At the r2SCAN+U level, FeO8P2Sn (space group P2_1/m, #11) shows an average volume per atom of 12.1 Å3/atom.